Calculations on Ni2Co3 (space group P4/mmm, #123) with r2SCAN+rVV10 yield a cell volume per atom of 11 Å³/atom.
With r2SCAN meta-GGA, we obtain for YBiC3N6 (space group Cm) a cell volume per atom of 13 Å³/atom.
With HSE06 hybrid DFT, we obtain for TaZrK2C6 (space group Fm-3m, #225) (at the lattice parameters of K2ZrTaO6) an electronic density of states near the Fermi level (within about 0.2 eV) of 0.468 states/eV per atom.
With r2SCAN meta-GGA, we obtain for Pd3Au8 (space group C2/m) a cell length a of 9.045 Å, a length of lattice vector b of 4.077 Å, a length of lattice vector c of 10.39 Å, a density of 17.04 g/cm^3, a mean distance to the closest neighbouring atom of 2.858 Å and a lattice angle β of the conventional cell of 105.4 degrees.
Calculations on ordered NbS0.5Se1.5 (space group P3m1, #156) with GFN1-xTB (tight binding) yield an electronic density of states near the Fermi level (within about 0.2 eV) of 1.524 states/eV per atom.
With SCAN, we obtain for GaMn4C2As (space group P-6m2, #187) (at p = 4.5 GPa) a cell volume per atom of 11 Å³/atom.
With HSE06 hybrid DFT, we obtain for Pd3ScMg2 (space group P4/mmm, #123) an electronic density of states near the Fermi level (within about 0.2 eV) of 0.337 states/eV per atom.
Calculations on Al5GaAs6 (space group Pmm2, #25) (biaxially strained by +1.2% in the (001) plane) with DFT (PBEsol) (remark: doubtful) yield a low-frequency dielectric constant of 12.
With r2SCAN meta-GGA, we obtain for AlIn2P3 (space group Imm2, #44) (at the lattice parameters of In2AlAs3) a mean distance to the closest neighbouring atom of 2.512 Å and a ⟨d_NN⟩ (P site, 4-fold coordination) of 2.582 Å.
With DFT (PBEsol), we obtain for Re6IrCo (space group P4/mmm) (on the lattice of Mn6IrCo) an electronic density of states near the Fermi level (within about 0.2 eV) of 0.609 states/eV per atom.
Calculations on Bi2SbTe3 (space group P-3m1, #164) with r2SCAN+rVV10 yield a ΔE_f of -0.2 eV/atom.
With DFT-LDA, we obtain for In2AsPO6 (space group R3m, #160) a calculated E_g of 1.8 eV.
Calculations on Ga2Cu2PtCoZr2 (space group P-4m2, #115) with HISS yield a cell volume per atom of 15 Å³/atom.
With r2SCAN meta-GGA, we obtain for Nb6AlSn (space group Pm-3) a cell length a of 5.241 Å, a density of 8.111 g/cm^3 and a mean distance to the closest neighbouring atom of 2.629 Å.
Calculations on W12MoNb2Ta (space group Fmmm, #69) (at p = 12 GPa) with r2SCAN meta-GGA yield a cell length a of 6.292 Å, a length of lattice vector b of 8.922 Å, a length of lattice vector c of 17.78 Å, a density of 17.76 g/cm^3, a mean distance to the closest neighbouring atom of 2.710 Å and a shortest bond length from Ta to its first coordination sphere of 2.729 Å.
With mBEEF, we obtain for LiRbGeF6 (space group P312, #149) a calculated minimum vertical band gap of 7.047 eV.
Calculations on NiIn2Co5 (space group R3m, #160) (ε_biax = +2% in the (10-10) plane, all other strains zero) with HISS yield a calculated E_g of 0.0 eV.
With DFT (PBEsol), we obtain for Pd4Mn (space group P-1, #2) (-0.5% axial strain in the [010] direction) a magnetic moment of 0.0 μB per atom.
Calculations on Ga3Au4Sb (space group I4/mmm, #139) with r2SCAN meta-GGA yield an electronic density of states near the Fermi level (within about 0.2 eV) of 0.386 states/eV per atom.
Calculations on AgNa2LiO2 (space group I4/mmm, #139) with r2SCAN meta-GGA yield a m_e* of 1.35 m_e.
With HSE06 hybrid DFT, we obtain for ordered Hg0.25Cd0.75S0.875Se0.125 (space group P3m1, #156) (biaxially strained by -1% in the (11-20) plane) a strain perpendicular to the (11-20) plane of 1.060 %.
With MACE-MPA-0 (machine-learned potential), we obtain for PuSi3 (space group Pm-3m) (remark: not the ground state) a cell volume per atom of 16 Å³/atom.
With HSE06 hybrid DFT, we obtain for ScCuAl4Ge2 (space group R-3m) a calculated E_g of 0.0 eV.
Calculations on Sr3Ru2O7 (space group I4/mmm) with DFT (PBEsol) yield a magnetic moment of 0.3 μB per atom.
Calculations on IrRuLaAsP (space group C222, #21) with HISS yield an electronic density of states near the Fermi level (within about 0.2 eV) of 0.274 states/eV per atom.
With DFT (PBEsol), we obtain for NiFeCaSi2 (space group I-4m2, #119) a G_VRH of 82.46 GPa, an E_Hill of 201.9 GPa, a C11 of 225.7 GPa, a C12 of 79.80 GPa, a C13 of 75.58 GPa and a C33 of 189.3 GPa.
Calculations on C6H2F4O2 (space group P21/c, #14) (biaxially strained by +2% in the (010) plane) with DFT-LDA (remark: doubtful) yield a hole effective mass m_h* harmonically averaged over directions of 7.586 m_e.
Calculations on Al8Cu3PtRu4 (space group Amm2, #38) with PET-OMat-S (machine-learned potential) (remark: without LO-TO splitting) yield a top zone-centre optical mode of 387 cm^-1.
Calculations on BiAg6PS6 (space group R3, #146) with PET-OMAD-S (machine-learned potential) yield a C44 of 8.52 GPa, a Poisson's ratio (Voigt–Reuss–Hill average) of 0.406, a speed of sound (longitudinal, polycrystalline) of 2.845 km/s, an isotropic aggregate V_S of 1.132 km/s and a Debye temperature Θ_D from the average sound velocity of 138.4 K.
Calculations on C7H6N4O (space group P-1) with DFT-LDA yield a calculated E_g of 2.0 eV.
Calculations on Ga2ScY5O2 (space group Amm2, #38) (+4.5% [010]/[100] shear strain) with HSE06 hybrid DFT yield a calculated E_g of 0.0 eV.
Calculations on C2H7N3S2 (space group P-1, #2) with r2SCAN+D3(BJ) (remark: doubtful: two programs disagree under rVV10) yield a hole effective mass m_h* harmonically averaged over directions of 3.960 m_e.